DFT results

We ran BEEF-vdW on Ti5SiCN3 in Imm2, #44 (remark: doubtful: the cell and its end members may not have kept one structure) and found that its mixing enthalpy with respect to Immm Ti5C2N3 and Immm Ti5Si2N3 is 168.9 meV per atom.